Calculated properties

(40$\bar{4}$3) twin boundary in TaN of WC structure type by RPBE (remark: not checked against measurements; a lower structure may exist) → interfacial energy of the grain boundary 2.288 J/m^2